First-principles data

DFT-HSE06 predicts that Cs2PtGe3 (space group No. 189) has a calculated energy gap of 0.0 eV.

r2SCAN+U predicts that NiInAlO4 (space group No. 74) has a calculated direct band gap of 1.50 eV.

DFT-r2SCAN gives Ti2Pt3Ag (space group No. 57) a V/N of 16 Å³ per atom.

DFT-r2SCAN predicts that FeAlSi (space group No. 129) has a mass density of 4.59 g cm⁻³, a ΔE vs. competing phases of 44 meV/atom, a cohesive energy of the solid of 4.54 eV/atom and a density of states at the Fermi level of 0.45 per eV per atom.

DFT-r2SCAN gives Ag3VO4 (space group No. 18) a mass density of 6.45 g cm⁻³, a ΔE vs. competing phases of 42 meV/atom and a cohesive energy of the solid of 4.30 eV/atom.

DFT-r2SCAN predicts that Co6Pd3C (space group No. 69) has a G of 50 GPa and a Young's modulus (Y) of 137 GPa.

r2SCAN+U+rVV10 gives BaDyFe4O7 (space group No. 1) a G of 35 GPa and a Young's modulus (Y) of 95 GPa.

r2SCAN+U gives Mg3V7Si5O20 (space group No. 12) a largest atom-resolved magnetic moment of 2.15 μ_B, a spontaneous magnetization of 0.00 T and an energy of the lowest non-ferromagnetic order relative to the ferromagnetic state of -295 meV per magnetic atom.

derived from r2SCAN and from AFQMC on cohesion (with the RPA's size correction) predicts that B (space group No. 58) has an AFQMC cohesive energy density of 0.853 eV/Å³.

DFT-r2SCAN predicts that Sr2Y2Se5 (space group No. 58) has a V/N of 29 Å³ per atom.

DFT-r2SCAN predicts that MgMn3GeSe2 (space group No. 129) has a bulk modulus of 22 GPa.

the RPA on two polymorphs predicts that niningerite (MgS) has a random-phase approximation (RPA) correction to the energy with respect to the initial structure of 0.0 meV/atom and an energy above the starting polymorph (RPA) of 0.0 meV/atom.

DFT-r2SCAN gives Mn2CoAl(2 2 1) (space group No. 136) an E_surf of 1.9 J/m².

r2SCAN+rVV10 gives Zn2InCrS5 (space group Pc) a formation enthalpy of -0.9 eV/atom.

DFT-r2SCAN predicts that cubic K2SiH6 (space group Fm-3m) has a calculated energy gap of 2.5 eV.

r2SCAN+rVV10 gives ZrNb2O7 (space group No. 13) a formation enthalpy of -3.1 eV/atom.

DFT-r2SCAN gives the (001) surface of SnNb2SbO7F (space group P21) an E_surf of 0.6 J/m².

r2SCAN+rVV10 gives AlZr2Se6 (space group No. 2) a mass density of 5.01 g cm⁻³, a ΔE vs. competing phases of 34 meV/atom, a cohesive energy of the solid of 4.85 eV/atom and a density of states at the Fermi level of 0.09 per eV per atom.

DFT-HSE06 gives NbSbO4 (space group P21/c) a magnetic moment per atom of 0.0 μ_B/atom.

G0W0 with spin-orbit coupling gives Cd3SeS2 (space group No. 9) a calculated energy gap of 2.0 eV.

the learned potential PET-MAD, at its own relaxed structure and not DFT's gives ZnSbAs (space group No. 92) a MLIP-relaxed volume of 27.21 Å³ per atom, an E_f (MLIP energies, MLIP-relaxed geometries) of -0.144 eV/atom and a MLIP energy above competing phases (MLIP-relaxed structures) of 11 meV/atom.

DFT-r2SCAN predicts that K3PbTi2(CN2)6 (space group R3) has a mass density of 3.14 g cm⁻³, a cohesive energy of the solid of 5.40 eV/atom and a density of states at the Fermi level of 0.15 per eV per atom.

DFT-r2SCAN gives KLaSi (space group No. 2) a V/N of 41 Å³ per atom.

r2SCAN+rVV10 predicts that WOI2 (space group No. 2) has a formation enthalpy of -0.9 eV/atom.